the aqueous cleavage of the Si-Si bond of SiH(OH)-SiH2 in the ring SiH(OH)(SiH2)3 (a cluster model of amorphous silicon) by HF, 3 further explicit waters, etchant at 1 mol/L, associative path by r2SCAN-D4/SMD//B3LYP-D4 (remark: this method missed its lab check) => Gibbs energy barrier at 25 °C (largest rise from the reactants or any minimum reached first) 50.6 kJ/mol, log10 of the Eyring rate per bond in s⁻¹ (25 °C, 1 mol/L of etchant) 3.9
amorphous oxide of In and Zn in the atomic ratio 1:1, O atom (bonded to 1 In and 3 Zn at 1.93 to 2.25 Å), defect-free quenched configuration #3 by DFT (r2SCAN) (remark: such values missed their lab check; a learned potential made the glass) => quadrupole coupling C_Q of ¹⁷O 2.57 MHz, field-gradient asymmetry η 0.13